Computed values

rhombohedral ZnGaAsS [No. 160], temperature: 700
functional: r2SCAN+rVV10
phonon thermal conductivity κ_ph in the direction where it is highest, from the Boltzmann equation with r2SCAN at 700 K: 8.28 W/mK
average lattice thermal conductivity κ_L at 700 K without isotope scattering (Boltzmann transport equation, r2SCAN): 8.23 W/mK
four-phonon scattering rate of heat-carrying phonons normalized to their total rate at 700 K (Boltzmann equation, r2SCAN functional): 21.0 %
phonon mean free path at which the normalized cumulative κ_L reaches 0.5 (BTE with r2SCAN, T = 700 K): 75.3 nm
lattice thermal conductivity along the a axis at 700 K from the Boltzmann transport equation with r2SCAN: 8.28 W/mK
lattice contribution to the thermal conductivity along b at 700 K (Boltzmann transport, r2SCAN meta-GGA): 8.28 W/mK